Simulation summary

(101)-oriented Ti4VGe3 surface in I4/mcm, 4.4 Å film
functional: DFT (PBEsol)
surface energy: 2.05 J m⁻²

AgCuF6 in P312, neutral O at an interstitial site, 24-atom cell
functional: N12
computed HOMO-LUMO gap: 0.000 eV

(110)-oriented TaCu2Al surface in P4mm, 9.9 Å film
functional: r2SCAN meta-GGA
surface energy: 2.10 J m⁻²

Y3ScRu6Ni2 in R3m
functional: DFT (PBEsol)
cell volume per atom: 16.3 Å³ per atom

BeZn2Te3 in P3m1, (11-20) surface, 8.4 Å film
functional: SCAN
computed VBM–CBM gap: 2.32 eV

Y2Co2Ga in P4/mbm
functional: BEEF-vdW
D(E) averaged from about 0.4 eV below to about 0.4 eV above E_F: 1.018 states/eV per atom
spin polarisation near the Fermi level: -28.92 %
largest local spin magnetic moment μ_spin: 0.680 Bohr magnetons

ordered Sc0.1Ga0.1In0.6Al0.2N in C2
functional: HSE06 hybrid DFT
cell volume per atom: 13.8 Å³ per atom

(010)-oriented BaZnO2 surface in Pna2_1, 11.0 Å film
functional: HSE12
computed VBM–CBM gap: 3.85 eV